Simulation summary

We ran DD-PBE0 on HSE06 geometries on a substitutional Se dopant in diamond cubic silicon (charge +1, spin 1/2, about Td symmetry, nucleus: Si with 4 Si at 2.36 Å, 4.5 Å from the atom with the most spin, mean of 6 alike) and found that its net spin on the atom (in its Voronoi cell) is 0.000 electrons.